compound	space group	method	remark	excess enthalpy over a mechanical mixture of Cmmm Mg3ZnO4 and Cmmm Sn3ZnO4 [meV per atom]
ordered Mg0.5Zn0.5SnO2	Cmmm	PBEsol	doubtful: the cell and its end members may not have kept one structure	178.4